Computed values

compound; system; theory; remark; energy of the final state with respect to the neutral site plus free H2 [eV]
normal Si-O bond in the near-interface region of SiO2 on the polar faces of Al0.25Ga0.75N; 1.4 Å into the amorphous SiO2 from interface 2, the N face, (000-1), of Al0.25Ga0.75N against SiO2, total charge 0, reaction: Si-O + H2 → Si-H + H-O; HISS; "one path at one site in one model; the bonds that change differ from those named; the products have a lower arrangement; not checked against measurements"; 1.70